Simulation summary

We ran PBEsol on HSE06 geometries on an O vacancy with added F (charge +1; 2.3 Å into the amorphous InGaZnO4 from the interface; nearest its centre are F at 0.0 Å, Ga at 1.9 Å and Zn at 2.1 Å) in a stack of a-Al2O3-coated a-InGaZnO4 (remark: atoms' shifts narrowly missed their lab check; one small model of the interface) and found that its initial-state Ga 2p binding-energy shift caused by the defect (one atom 1.9 Å from the defect's centre) is 0.47 eV, its initial-state Zn 2p binding-energy shift caused by the defect (one atom 2.1 Å from the defect's centre) is 0.44 eV, its initial-state O 1s binding-energy shift caused by the defect (one atom 2.7 Å from the defect's centre) is 0.79 eV, its initial-state Ga 2p binding-energy shift caused by the defect (one atom 2.7 Å from the defect's centre) is 0.56 eV, its initial-state O 1s binding-energy shift caused by the defect (one atom 2.8 Å from the defect's centre, the lower in value of 2 sorts there) is 0.21 eV and its initial-state O 1s binding-energy shift caused by the defect (one atom 2.8 Å from the defect's centre, the higher in value of 2 sorts there) is 0.65 eV. When an O vacancy with added NH (charge 0; at the interface; nearest its centre are H at 0.5 Å, N at 0.5 Å and Ga at 2.1 Å) in a stack of a-Al2O3-coated a-InGaZn4O7 is calculated with PBEsol on HSE06 geometries (remark: atoms' shifts narrowly missed their lab check; one small model of the interface; includes a wider rearrangement of the stack; atoms move off their sites), the initial-state Ga 2p binding-energy shift caused by the defect (one atom 2.1 Å from the defect's centre) is -0.60 eV, the initial-state Al 2p binding-energy shift caused by the defect (one atom 2.1 Å from the defect's centre) is -0.33 eV, the initial-state Zn 2p binding-energy shift caused by the defect (one atom 2.2 Å from the defect's centre) is 0.15 eV, the initial-state O 1s binding-energy shift caused by the defect (one atom 2.5 Å from the defect's centre) is -0.34 eV, the initial-state Zn 2p binding-energy shift caused by the defect (one atom 2.6 Å from the defect's centre) is 0.16 eV and the initial-state O 1s binding-energy shift caused by the defect (one atom 2.8 Å from the defect's centre) is -0.05 eV.